First-principles data

At the optB88-vdW//rev-vdW-DF2 level, CH3OH(ads) → CH2OH(ads) + H(ads) on Al-terminated θ-phase CuAl2(001) (remark: the same calculation in rev-vdW-DF2 missed its lab check) shows a barrier height from the adsorbed reactant to the transition state of 1.64 eV and an E_a,app (from the gas-phase reactant) of 0.82 eV.